Computed values

Q: What does r2SCAN meta-GGA give for TiCo3 (R-3m)?
A: The avg. Bader vol. (Ti) is 9.0 Å³ and the avg. Bader vol. (Co) is 12.5 Å³.

Task: estimate the r2SCAN meta-GGA result for MnFe₆Ga (P6̄m2).
Answer: avg. Bader vol. (Mn) 11.6 Å³, avg. Bader vol. (Fe) 12.0 Å³ and avg. Bader vol. (Ga) 13.3 Å³